| crystal | symmetry | system | method | calculated band gap [eV] |
|---|---|---|---|---|
| Sn₃CuHf₅ | P6₃/mcm | (0001)-plane biaxial strain: -1% | GGA-PBEsol | 0.0 |